DFT results

We ran PBEsol on a neutral Cu monovacancy (V_Cu) in CuGa₂Sc₂ [C2/m] (30-site supercell, all Δμ = 0 relative to the elemental phases) and found that its defect formation enthalpy ΔHf is 1.48 eV. When a neutral Fe monovacancy (V_Fe) in CFe₃Mg [Pm3̄m] (35-site supercell, all Δμ = 0 relative to the elemental phases) is calculated with r2SCAN (remark: doubtful), the defect formation enthalpy ΔHf is 0.81 eV. We ran PET-MAD-S 1.6 (machine-learned potential) on a neutral Ti monovacancy (V_Ti) in Mo₅Pt₂Ti [P4̄m2] (32-site supercell, all Δμ = 0 relative to the elemental phases) and found that its defect formation enthalpy ΔHf is 3.93 eV. We ran r2SCAN+SOC on neutral Ti on the Mo site (Ti_Mo) (4-fold site) in Ge₃Mo₅Si₃Ti₅ [Cm] (32-site supercell, all Δμ = 0 relative to the elemental phases) (remark: doubtful: it includes the strain energy of another functional's geometry) and found that its defect formation enthalpy ΔHf is -0.99 eV. When a neutral Cu monovacancy (V_Cu) in CuHf₄Zn [P4/mcc] (24-site supercell, all Δμ = 0 relative to the elemental phases) is calculated with HSE06 (remark: doubtful: it includes the strain energy of another functional's geometry), the defect formation enthalpy ΔHf is 1.07 eV. When a neutral Rb interstitial in Rb2MnI6 [Fm-3m] (36-atom cell, from the pure elements) is calculated with PET-OMat-S (machine-learned potential), the defect formation enthalpy ΔHf is -1.99 eV. When a neutral At monovacancy (V_At) in AtTl [Fm3̄m] (Tl-rich limit, 32-atom supercell) is calculated with PBEsol (remark: doubtful), the defect formation enthalpy ΔHf is 1.10 eV. We ran r2SCAN on neutral Ca on the Ni site (Ca_Ni) (site 2 of 4) in Ca₃Ni₈Y [Cm] (36-site supercell, all Δμ = 0 relative to the elemental phases) and found that its defect formation enthalpy ΔHf is 2.40 eV. When a neutral La monovacancy (V_La) in LaSb₂Ti [P4/nmm] (32-site supercell, all Δμ = 0 relative to the elemental phases) is calculated with PBEsol (remark: doubtful), the defect formation enthalpy ΔHf is 3.94 eV. We ran r2SCAN on a neutral B monovacancy (V_B) in BMgPdRh₂ [P4/mmm] (30-site supercell, all Δμ = 0 relative to the elemental phases) and found that its defect formation enthalpy ΔHf is 1.37 eV. When a neutral O monovacancy (V_O) (site 1 of 8) in GeO₄Ti [Cm] (36-site supercell, all Δμ = 0 relative to the elemental phases) is calculated with LDA (remark: doubtful: it includes the strain energy of another functional's geometry), the defect formation enthalpy ΔHf is 4.52 eV. When a neutral O interstitial in Pd5Sn7 [I4mm] (36-atom cell, Sn-rich) is calculated with MACE-MPA-0 (machine-learned potential), the defect formation enthalpy ΔHf is -1.25 eV. When a neutral vanadium monovacancy (v_V) (site 2 of 5) in FeV₁₁ [C2/m] (Fe-rich limit, 24-atom supercell) is calculated with r2SCAN+rVV10, the defect formation enthalpy ΔHf is 3.03 eV. We ran optPBE-vdW on neutral Mo on the vanadium site (Mo_V) in ordered VW₀.₅Mo₀.₅S₄ [P6̄m2] (36-site supercell, all Δμ = 0 relative to the elemental phases) (remark: doubtful: it includes the strain energy of another functional's geometry) and found that its defect formation enthalpy ΔHf is 0.26 eV. When a neutral O monovacancy (V_O) in Al₂BaLaO₆ [Fm3̄m] (40-site supercell, all Δμ = 0 relative to the elemental phases) is calculated with r2SCAN, the defect formation enthalpy ΔHf is 0.13 eV. When neutral Tl on the La site (Tl_La) in LaS₄Tl₂Y [P2/m] (32-site supercell, all Δμ = 0 relative to the elemental phases) is calculated with LDA (remark: doubtful: it includes the strain energy of another functional's geometry), the defect formation enthalpy ΔHf is 5.69 eV. We ran vdW-DF2 on neutral As on the Sb site (As_Sb) (next to 5 In and 1 Sb) in AsIn₃Sb₂ [Cm] (24-site supercell, all Δμ = 0 relative to the elemental phases) (remark: doubtful: it includes the strain energy of another functional's geometry) and found that its defect formation enthalpy ΔHf is -0.56 eV. We ran HSE06 on a neutral Au monovacancy (V_Au) in L21 Au₂InZr (32-site supercell, all Δμ = 0 relative to the elemental phases) (remark: doubtful: it includes the strain energy of another functional's geometry) and found that its defect formation enthalpy ΔHf is 0.88 eV. We ran r2SCAN on neutral Ni on the Pd site (Ni_Pd) in AlNiPdRh [F4̄3m] (32-site supercell, all Δμ = 0 relative to the elemental phases) and found that its defect formation enthalpy ΔHf is 0.32 eV. When a neutral Ba vacancy (site 1 of 2) in Ba3CaSn2O9 [P-3m1] (30-atom cell, from the pure elements) is calculated with r2SCAN, the defect formation enthalpy ΔHf is 10.47 eV. We ran PBEsol on neutral Ag on the Pd site (Ag_Pd) in AgCa₄Pd [P4/mmm] (24-site supercell, all Δμ = 0 relative to the elemental phases) and found that its defect formation enthalpy ΔHf is 1.03 eV. We ran SOGGA11 on neutral interstitial Bi (Biᵢ) in BiMg₂N [R3̄m] (28-site supercell, all Δμ = 0 relative to the elemental phases) (remark: doubtful: it includes the strain energy of another functional's geometry) and found that its defect formation enthalpy ΔHf is 5.55 eV. When a neutral S vacancy (4-fold site) in HfMnInS3 [Cmcm] (36-atom cell, from the pure elements) is calculated with r2SCAN (remark: not the ground state), the defect formation enthalpy ΔHf is 3.76 eV. When a neutral Al vacancy in NbRuNiAl [I-4m2] (32-atom cell, from the pure elements) is calculated with PBEsol, the defect formation enthalpy ΔHf is 2.77 eV.